Calculated properties

rhombohedral Na2Hf3Cl8 (R3m) by HSEsol → computed minimum vertical band gap 1.125 eV
tetragonal Sc3Ge2N3O4 (I-4m2) by SevenNet-0 (machine-learned potential) (remark: without LO-TO splitting) → highest optical phonon frequency at Γ 948 cm⁻¹
rhombohedral Ba2BiSbO6 (R-3) by DFT-LDA (remark: doubtful: it includes the strain energy of another functional's geometry) → formation energy per atom -2.34 eV atom⁻¹
monoclinic BiSbTe3 (Cc) by PET-MAD-S 1.6 (machine-learned potential) → V/N 35.4 Å^3/atom
monoclinic PtCu2 (C2/m) by DFT (PBE) → lattice constant a 11.41 Å, lattice parameter b 2.724 Å, c-axis length 5.316 Å, ρ 13.37 g/cm^3, ⟨d_NN⟩ 2.584 Å, conventional unit cell angle β 104.3 °
Cd5ZnS5Se (P2), -1.5% uniaxial strain along [001] by DFT (PBEsol) → orientationally averaged effective hole mass (harmonic average) 0.282 m₀, strain energy 0.653 meV per atom, uniaxial stress (tension positive) -0.517 GPa
orthorhombic sodium chromate by r2SCAN meta-GGA (remark: doubtful) → lowest optical phonon frequency at Γ (imaginary shown as negative) 30.12 cm⁻¹
hexagonal iron germanide (P6/mmm), spin-unpolarized by r2SCAN meta-GGA (remark: doubtful: it includes the strain energy of another functional's geometry) → total energy with respect to the ferromagnetically initialised solution 580.3 meV per Fe atom
monoclinic ordered AlP0.2As0.8 (Cm) by DFT (PBEsol) → formation energy per atom -0.46 eV atom⁻¹
silver by PBE+D2 → DOS within ~0.2 eV of E_F 0.272 states/eV per atom, Fermi-surface average of v_F 13.98 10⁵ m/s, E − E(P63/mmc) 1.01 meV per atom
monoclinic ordered Sn0.75Ge0.25O (Cm) by GLLB-SC (remark: doubtful: the cell's symmetry or starting geometry may have kept it from a lower structure) → electron effective mass 0.35 m₀
LuYO3 (P3m1) by DFT (PBE) → c33 180.3 GPa, c44 80.17 GPa, Hill-averaged Poisson ratio 0.373, longitudinal sound velocity v_l (polycrystalline) 5.054 km/s, v_t (polycrystal) 2.272 km/s, Debye temperature Θ_D from the average sound velocity 322.6 K